DFT results

At the HSE06-D3(BJ)//r²SCAN+rVV10 level, the reaction Si-H* + MoO2Cl2 → Si-MoO2Cl* + HCl (with one of its O inserted into a bond of the surface) on 2×1-reconstructed Si(100) with both atoms of each dimer terminated by one H apiece (1.18 nm² cell) (remark: not checked against measurements; other bonds change too) shows a reaction energy to the adsorbed products, relative to the separated reactants of -0.41 eV.
According to optB88-vdW//rev-vdW-DF2, the reaction (Cp)* + O* → cyclo[CCHCHCHCH]* + OH* on Mo(110) (remark: not checked against measurements) has a reaction energy with each species adsorbed separately of 0.82 eV.
At the rev-vdW-DF2//r²SCAN+rVV10 level, the ligand transfer F* + SiCl2(CH3)2 → Cl* + SiFCl(CH3)2, which hands Cl to a top Al atom (originally bonded to 3 O and 3 F) on α-Al2O3(0001) slab with a fluorinated surface holding 15.3 F per nm² (1.37 nm² cell) (remark: not checked against measurements; a surface atom is also pulled from its site) shows a reaction energy with products still adsorbed, relative to the separated reactants of 1.40 eV.
At the RPBE//rev-vdW-DF2 level, the reaction CCHCCHCHCHCO* → CCHCHCHCCHC* + O* on Rh(111) (remark: not checked against measurements) shows a reaction energy with each species adsorbed separately of -0.03 eV.
At the RPBE//rev-vdW-DF2 level, the formation of SiI2N(C(CH3)(NCH(CH3)2))(CH(CH3)2)* and I* from SiI3N(C(CH3)(NCH(CH3)2))(CH(CH3)2)* on the NiSi2(111) surface terminated by Si atoms (remark: not checked against measurements; a lower, chelated state may have been missed) shows a reaction energy with each species adsorbed separately of -0.66 eV.
According to r²SCAN+rVV10//rev-vdW-DF2, the surface reaction Mo(NH2)F2(ads) + H(ads) → Mo(NH2)F(ads) + HF(ads) on Mo/N-terminated β-Mo2N(001) (remark: this method puts whole depositions too far uphill) has a reaction energy with each species adsorbed separately of 1.61 eV.
According to r²SCAN+rVV10//rev-vdW-DF2, the W(110) surface reaction step Al(CH3)3(s) + WF6(s) → Al(CH3)3F(s) + WF5(s), with (s) denoting an adsorbed surface species (remark: this method puts whole depositions too far uphill; an adsorbed state has a lower form, perhaps behind a barrier; a pose with a barely broken bond is lower) has a reaction energy with each species adsorbed separately of -1.88 eV.
According to optB88-vdW//rev-vdW-DF2, dissociation of adsorbed N2H4 into 2 adsorbed NH2 on Ir(211) (remark: not checked against measurements) has a reaction energy with each species adsorbed separately of -2.44 eV.
According to rev-vdW-DF2, CH3CH2CH2CH2* → CH3CH2CH2CH* + H* on Ru(0001) (remark: not checked against measurements) has a reaction energy with each species adsorbed separately of -0.42 eV.
According to rev-vdW-DF2, SiBr3* dissociation into SiBr2* and Br* on the Si-terminated C49-TiSi2(021) surface (a < c < b) (remark: not checked against measurements) has a reaction energy with each species adsorbed separately of -0.76 eV.
According to RPBE//rev-vdW-DF2, the reaction SiHI* → SiH* + I* on Si-terminated TaSi2(10-12) (remark: not checked against measurements; the surface itself rearranges) has a reaction energy with each species adsorbed separately of -0.34 eV.
At the rev-vdW-DF2//r²SCAN+rVV10 level, the reaction [C5H7O2]* + Hf(NMe2)4 → NMe2* + [C5H7O2]Hf(NMe2)3* (Hf(NMe2)4 = tetrakis(dimethylamido)hafnium) at a full inhibitor layer of acetylacetone (enol) (bound by Hacac → C5H7O2* + ½ H2; 3.4 per nm²), less one molecule per cell, on bare TiN(100) (1.78 nm² cell) (remark: not checked against measurements; other bonds change too) shows a reaction energy to the adsorbed products, relative to the separated reactants of 0.16 eV.
At the HSE06-D3(BJ)//r²SCAN+rVV10 level, the reaction O-H* + CoCp2 → O-Co(C5H5)* + CpH (first ligand exchange) on alpha-cristobalite SiO2 (101) surface, single silanol coverage 4.9 /nm² (1.63 nm² cell) (remark: not checked against measurements; its electronic state is in doubt) shows an energy of reaction between isolated reactants and isolated products of 0.35 eV, an energy change from the separated reactants to the separated products, at the energetically preferred site found of -0.01 eV and a desorption energy of the gaseous product of 0.61 eV.
According to RPBE//rev-vdW-DF2, the reaction Mo(OH)* + H* → Mo* + H2O* on Si-terminated Mo5Si3(110) (remark: this method puts whole depositions too far uphill) has a reaction energy with each species adsorbed separately of 1.81 eV.
According to rev-vdW-DF2//r²SCAN+rVV10, the reaction O-[C3H9Si]* + Hf(NMe2)4 → O-Hf(NMe2)3* + [C3H9Si]NMe2 (Hf(NMe2)4 = tetrakis(dimethylamido)hafnium) at a full inhibitor layer of methoxytrimethylsilane (bound by SiMe3(OMe) + H* → SiC3H9* + CH4O; 2.5 per nm²) on amorphous HfO2 with 6.7 OH per nm² (1.19 nm² cell) (remark: not checked against measurements; one patch of a glass that a learned potential made; other bonds change too) has a reaction energy to the adsorbed products, relative to the separated reactants of -0.09 eV and a ΔE, separated reactants → separated products of -0.12 eV.
According to r²SCAN+rVV10//rev-vdW-DF2, the dissociation of adsorbed CH3CH into adsorbed CH3 and CH on the Si-terminated NbSi2(10-12) surface (remark: not checked against measurements) has a reaction energy with each species adsorbed separately of -0.58 eV.
According to rev-vdW-DF2, the reaction chd* → cyclo[CH2CHCHCHCHCH]* + H* on Si-terminated TiSi(210) (axes b < c < a) (chd: 1,3-cyclohexadiene) (remark: not checked against measurements) has a reaction energy with each species adsorbed separately of 0.32 eV.
According to HSE06-D3(BJ)//r²SCAN+rVV10, the reaction [C6H5S]* + Mo(CO)6 → [C6H5S]Mo(CO)5* + CO at a full inhibitor layer of benzenethiol (bound by PhSH + NH2* → C6H5S* + NH3; 3.4 per nm²), less one molecule per cell, on amorphous Si3N4, surface groups: 4.3 NH2/nm² + 4.3 NH/nm² (1.16 nm² cell) (remark: not checked against measurements; its edge-sharing tetrahedra may be unusually reactive; one patch of a glass that a learned potential made; the slab has a lower form) has a reaction energy to the adsorbed products, relative to the separated reactants of 1.27 eV and a ΔE, separated reactants → separated products of 1.28 eV.
According to optB88-vdW//rev-vdW-DF2, the reaction MoF3* → MoF2* + F* on Si-terminated hexagonal MoSi2(10-11) (remark: this method puts whole depositions too far uphill; the surface itself rearranges; a bond is so stretched that an adsorbate may be little more than its pieces) has a reaction energy with each species adsorbed separately of -0.31 eV.
According to HSE06-D3(BJ)//r²SCAN+rVV10, the reaction H* + Cl* → HCl(g) (recombinative desorption) at neighbouring atoms of two dimers in one row (Si-H and Ge-Cl) on clean Si(001)-(2×1) apart from the reaction site (2.36 nm² cell) (remark: not checked against measurements; a state with two lone dangling bonds may have a lower, spin-polarized form) has a reaction energy including product desorption of 2.04 eV.
According to optB88-vdW//rev-vdW-DF2, H atom transfer from adsorbed CH3CH2CH2 to the Al-terminated RuAl(100) surface, leaving CH3CH2CH* (remark: not checked against measurements) has a reaction energy with each species adsorbed separately of 0.72 eV.
At the RPBE//rev-vdW-DF2 level, the reaction (MeCp)* + O* → cyclo[C(CH2)CHCHCHCH]* + OH* on Pt(111) (remark: not checked against measurements) shows a reaction energy with each species adsorbed separately of -0.22 eV.
According to rev-vdW-DF2, the surface reaction cyclo[C(CCH)CCHCHCH](ads) → cyclo[C(CC)CCHCHCH](ads) + H(ads) on CoAl(110) with mixed Al/Co termination (remark: not checked against measurements) has a reaction energy with each species adsorbed separately of 0.17 eV.
According to RPBE//rev-vdW-DF2, the SiCl2I2* → SiCl2I* + I* step on the Si-terminated RhSi(011) slab (MnP prototype, axes b < a < c) (remark: not checked against measurements) has a reaction energy with each species adsorbed separately of -1.04 eV.